Computed values

We ran r²SCAN on an O atom (bonded to 2 In and 1 Ga; 2.91 Å from the defect) at an O vacancy (charge 0; the missing O was bonded to 1 In and 2 Ga; nearest metals In at 1.6 Å, Ga at 1.7 Å, Ga at 2.2 Å, Zn at 3.4 Å and Zn at 3.5 Å) in amorphous In-Ga-Zn oxide (In:Ga:Zn = 2:1:1) (remark: not checked against measurements; a learned potential made the glass; with the core hole its sign may differ) and found that its O 1s XPS binding energy shift (initial-state approximation) referenced to the mean of all O sites in the defect-free film is 0.05 eV and its ΔE$_{B}$(O 1s, initial state) with respect to the same site in the defect-free cell is 0.13 eV.

When an O atom (bonded to 2 In, 1 Ga and 1 Zn; 3.22 Å from the defect) at an O vacancy holding two H (charge +2; as one H on metal and a hydroxyl; the missing O was bonded to 4 In; nearest metals In at 2.1 Å, In at 2.3 Å, In at 2.3 Å, In at 2.6 Å and Ga at 3.5 Å) in amorphous In-Ga-Zn oxide (In:Ga:Zn = 3:1:2) is calculated with r²SCAN (remark: not checked against measurements; a learned potential made the glass; without the cell's charged background, about 0.2 eV higher per unit of positive charge; with the core hole its sign may differ), the O 1s XPS binding energy shift (initial-state approximation) referenced to the mean of all O sites in the defect-free film is 0.60 eV and the ΔE$_{B}$(O 1s, initial state) with respect to the same site in the defect-free cell is 0.24 eV.

We ran r²SCAN on an O atom (bonded to 1 Ga and 3 Zn; to 4 Zn without the defect; 2.78 Å from the defect) at an O vacancy (charge 0; the missing O was bonded to 2 Ga and 2 Zn; nearest metals Ga at 1.2 Å, Ga at 1.6 Å, Zn at 2.4 Å, Zn at 2.4 Å and Zn at 3.4 Å) in non-crystalline Ga-Zn oxide of metal composition Ga:Zn = 1:1 (remark: not checked against measurements; a learned potential made the glass; with the core hole its sign may differ) and found that its O 1s XPS binding energy shift (initial-state approximation) referenced to the mean of all O sites in the defect-free film is 0.06 eV and its ΔE$_{B}$(O 1s, initial state) with respect to the same site in the defect-free cell is 0.31 eV.

We ran r²SCAN on an O atom (bonded to 1 In and 2 Ga; to 2 In and 2 Ga without the defect; 2.83 Å from the defect) at an O vacancy (charge +2; the missing O was bonded to 2 In and 1 Ga; nearest metals Ga at 2.6 Å, In at 2.6 Å, In at 2.8 Å, In at 3.2 Å and In at 3.4 Å) in amorphous In-Ga oxide (In:Ga = 2:1) (remark: not checked against measurements; a learned potential made the glass; includes a lasting rearrangement of the glass; without the cell's charged background, about 0.2 eV higher per unit of positive charge; with the core hole its sign may differ) and found that its O 1s XPS binding energy shift (initial-state approximation) referenced to the mean of all O sites in the defect-free film is -0.03 eV and its ΔE$_{B}$(O 1s, initial state) with respect to the same site in the defect-free cell is -0.01 eV.

When an O atom (bonded to 2 In and 1 Ga; 3.03 Å from the defect) at an O vacancy holding one H (charge +1; as H on metal; the missing O was bonded to 1 In and 2 Ga; nearest metals Ga at 1.8 Å, In at 1.9 Å, Ga at 2.8 Å, Ga at 3.3 Å and Ga at 3.4 Å) in amorphous In-Ga-Zn oxide (In:Ga:Zn = 2:3:1) is calculated with r²SCAN (remark: not checked against measurements; a learned potential made the glass; without the cell's charged background, about 0.2 eV higher per unit of positive charge; with the core hole its sign may differ), the O 1s XPS binding energy shift (initial-state approximation) referenced to the mean of all O sites in the defect-free film is 0.16 eV and the ΔE$_{B}$(O 1s, initial state) with respect to the same site in the defect-free cell is 0.09 eV.

We ran r²SCAN on an O atom (bonded to 4 In; 3.36 Å from the defect) at an O vacancy (charge 0; the missing O was bonded to 3 In; nearest metals In at 1.7 Å, In at 2.3 Å, In at 2.5 Å, In at 3.0 Å and In at 3.2 Å) in non-crystalline In-Zn oxide of metal composition In:Zn = 2:1 (remark: not checked against measurements; a learned potential made the glass; the structure isn't a minimum in HSE06; with the core hole its sign may differ) and found that its O 1s XPS binding energy shift (initial-state approximation) referenced to the mean of all O sites in the defect-free film is 0.39 eV and its ΔE$_{B}$(O 1s, initial state) with respect to the same site in the defect-free cell is -0.03 eV.

We ran r²SCAN on an O atom (bonded to 2 Ga and 1 Zn; 2.93 Å from the defect) (the higher in shift of 2 such) at an O vacancy with one H 2.4 Å away (charge -1; as H on metal; the missing O was bonded to 3 Ga; the metals nearest to the vacant site are Ga at 1.5 Å, Ga at 1.7 Å, Ga at 2.1 Å, Ga at 3.1 Å and Zn at 3.4 Å) in non-crystalline Ga-Zn oxide of metal composition Ga:Zn = 5:1 (remark: not checked against measurements; a learned potential made the glass; metals trap two of the electrons; without the cell's charged background, about 0.2 eV higher per unit of positive charge; with the core hole its sign may differ) and found that its O 1s XPS binding energy shift (initial-state approximation) referenced to the mean of all O sites in the defect-free film is -0.16 eV and its ΔE$_{B}$(O 1s, initial state) with respect to the same site in the defect-free cell is -0.07 eV.

We ran r²SCAN on an O atom (bonded to 1 In, 1 Ga and 2 Zn; 3.55 Å from the defect) at an O vacancy (charge 0; the missing O was bonded to 1 In and 3 Zn; nearest metals In at 1.4 Å, Zn at 1.9 Å, Zn at 2.0 Å, Zn at 2.2 Å and Zn at 3.2 Å) in amorphous InGaZnO_x (In/Ga/Zn molar ratio 2/1/3) (remark: not checked against measurements; a learned potential made the glass; with the core hole its sign may differ) and found that its O 1s XPS binding energy shift (initial-state approximation) referenced to the mean of all O sites in the defect-free film is -0.70 eV and its ΔE$_{B}$(O 1s, initial state) with respect to the same site in the defect-free cell is -0.02 eV.

When an O atom (bonded to 4 Zn; 3.10 Å from the defect) at an O vacancy (charge +2; the missing O was bonded to 4 Zn; nearest metals Zn at 2.3 Å, Zn at 2.4 Å, Zn at 2.6 Å, Zn at 3.3 Å and Zn at 3.4 Å) in amorphous Ga-Zn oxide (Ga:Zn = 1:5) is calculated with r²SCAN (remark: not checked against measurements; a learned potential made the glass; without the cell's charged background, about 0.2 eV higher per unit of positive charge; with the core hole its sign may differ), the O 1s XPS binding energy shift (initial-state approximation) referenced to the mean of all O sites in the defect-free film is 0.21 eV and the ΔE$_{B}$(O 1s, initial state) with respect to the same site in the defect-free cell is 0.48 eV.

When an O atom (bonded to 1 In and 2 Ga; 2.84 Å from the defect) at an O vacancy with one H 2.6 Å away (charge -1; as H on metal; the missing O was bonded to 2 In and 1 Zn; the metals nearest to the vacant site are In at 1.5 Å, In at 1.9 Å, Zn at 3.3 Å, Zn at 3.4 Å and Zn at 3.5 Å) in amorphous InGaZnO4 of low density (5.53 g/cm³) is calculated with r²SCAN (remark: not checked against measurements; a learned potential made the glass; the structure isn't a minimum in HSE06; metals trap two of the electrons, and in HSE06 such forms are almost never as stable as charge +1; without the cell's charged background, about 0.2 eV higher per unit of positive charge; with the core hole its sign may differ), the O 1s XPS binding energy shift (initial-state approximation) referenced to the mean of all O sites in the defect-free film is -0.10 eV and the ΔE$_{B}$(O 1s, initial state) with respect to the same site in the defect-free cell is -0.02 eV.

We ran r²SCAN on an O atom (bonded to 3 Ga; 2.90 Å from the defect) at an O vacancy (charge 0; the missing O was bonded to 3 Ga; nearest metals Ga at 1.4 Å, Ga at 1.7 Å, Ga at 2.5 Å, Ga at 3.3 Å and Ga at 3.4 Å) in am-Ga$_{2}$O$_{3}$ (remark: not checked against measurements; a learned potential made the glass; with the core hole its sign may differ) and found that its O 1s XPS binding energy shift (initial-state approximation) referenced to the mean of all O sites in the defect-free film is 0.37 eV and its ΔE$_{B}$(O 1s, initial state) with respect to the same site in the defect-free cell is -0.08 eV.

When an O atom (bonded to 2 Ga and 2 Zn; to 1 Ga and 3 Zn without the defect; 3.55 Å from the defect) at an O vacancy (charge 0; the missing O was bonded to 2 Ga and 1 Zn; nearest metals Zn at 1.5 Å, Ga at 1.9 Å, Ga at 2.4 Å, Ga at 2.9 Å and Zn at 3.2 Å) in non-crystalline Ga-Zn oxide of metal composition Ga:Zn = 1:2 is calculated with r²SCAN (remark: not checked against measurements; a learned potential made the glass; includes a lasting rearrangement of the glass; with the core hole its sign may differ), the O 1s XPS binding energy shift (initial-state approximation) referenced to the mean of all O sites in the defect-free film is -0.74 eV and the ΔE$_{B}$(O 1s, initial state) with respect to the same site in the defect-free cell is -0.42 eV.